K2TaNbO6 (Cm) (-1% uniaxial strain along [001]) was studied in DFT (r2SCAN) (remark: without LO-TO splitting), where its top optical phonon equals 847 cm-1.
Within SCAN0, trigonal Hg2Cd4S3Se3 (#156) is found to have a calculated band gap of 1.73 eV.